Computed values

formula  case  theory  remark  average F–Sr ICOHP of added F bonded to 2 Sr [eV]  mean BO(F–Sr) by ICOBI, added F bonded to 2 Sr
tetragonal SrTiO3(001), SrO-ended, hydroxylated and restructured, bearing OH bridged between two Sr as well as lattice OH, with 6.6 HF nm⁻² adsorbed  1.21 nm² cell  r²SCAN+rVV10  a rebuilt layer, which a real surface needn't reach; from a provisional projection  -0.84  0.09